1. intermetallic K2Pt (Fm-3m): r2SCAN mean Bader atomic volume of potassium 24.3 Å^3, mean Bader atomic volume of platinum 55.3 Å^3
2. intermetallic FePt5Cu2 (I4/mmm): r2SCAN mean Bader atomic volume of iron 9.4 Å^3, mean Bader atomic volume of platinum 16.5 Å^3, mean Bader atomic volume of copper 10.2 Å^3
3. Ca10Pt7Si3 (P63/mcm): r2SCAN mean Bader atomic volume of calcium 14.6 Å^3, mean Bader atomic volume of platinum 36.1 Å^3, mean Bader atomic volume of silicon 20.0 Å^3
4. RbBeTiTe3 (P21/m): r2SCAN+rVV10 mean Bader atomic volume of rubidium 28.6 Å^3, mean Bader atomic volume of beryllium 3.0 Å^3, mean Bader atomic volume of titanium 12.0 Å^3, mean Bader atomic volume of tellurium 44.2 Å^3
5. intermetallic MgGa3 (Pmm2): r2SCAN mean Bader atomic volume of magnesium 6.5 Å^3, mean Bader atomic volume of gallium 22.2 Å^3
6. lanthanum copper antimonide La4Cu3Sb8 (P-4m2): r2SCAN+rVV10 mean Bader atomic volume of lanthanum 22.7 Å^3, mean Bader atomic volume of copper 15.2 Å^3, mean Bader atomic volume of antimony 31.8 Å^3
7. MgGaAlGe (Pm): r2SCAN mean Bader atomic volume of magnesium 6.4 Å^3, mean Bader atomic volume of gallium 23.7 Å^3, mean Bader atomic volume of aluminum 14.8 Å^3, mean Bader atomic volume of germanium 29.0 Å^3
8. potassium bismuth manganese chloride KBiMn2Cl8 (P-1): r2SCAN+U+rVV10 mean Bader atomic volume of potassium 20.5 Å^3, mean Bader atomic volume of bismuth 20.4 Å^3, mean Bader atomic volume of manganese 12.7 Å^3, mean Bader atomic volume of chlorine 31.9 Å^3
9. C5H8O3 (C2/c): r2SCAN+rVV10 mean Bader atomic volume of carbon 7.3 Å^3, mean Bader atomic volume of hydrogen 6.2 Å^3, mean Bader atomic volume of oxygen 14.9 Å^3
10. Sr2OsO5 (Pnma): r2SCAN mean Bader atomic volume of strontium 16.2 Å^3, mean Bader atomic volume of osmium 9.8 Å^3, mean Bader atomic volume of oxygen 13.2 Å^3
11. W7Mo5 (C2/m): r2SCAN mean Bader atomic volume of tungsten 16.3 Å^3, mean Bader atomic volume of molybdenum 15.1 Å^3
12. Ra2CmSbO6 (Fm-3m): r2SCAN mean Bader atomic volume of radium 26.0 Å^3, average Bader volume of Cm 16.3 Å^3, mean Bader atomic volume of antimony 9.0 Å^3, mean Bader atomic volume of oxygen 14.0 Å^3